Computed values

Within r²SCAN+rVV10, RbZr₂SeS₃ (Cmcm) is found to have a weighted surface energy of the Wulff shape of 0.43 J/m^2, an elongation of the equilibrium crystal shape of 1.03 and an E_f of a 5 nm nanoparticle of -1.608 eV/atom.
Within HSE, Sn₅O₈ (P2₁/c) is found to have a calculated E_g^dir of 2.27 eV.
The (11-1) face of NaAgMgSnO₄ (P2₁/c) was studied in r²SCAN+rVV10, where its surface energy γ equals 1.23 J/m^2.
Within HSE06 with spin-orbit coupling, BiScO₃ (R3c) is found to have a ΔE_g (smallest vertical gap minus band gap, HSE06 with SOC) of 0.07 eV and an E_g(HSE06) − E_g(HSE06+SOC) of 0.46 eV.